Compound	Space group	Case	Functional	First-shell Ti bond distance (max.) [angstrom]	Average transverse strain [%]
orthorhombic TlGaTi$_{2}$S$_{6}$	Pmm2	under uniaxial strain of -1.5% in the [100] direction	PBEsol	2.579	1.574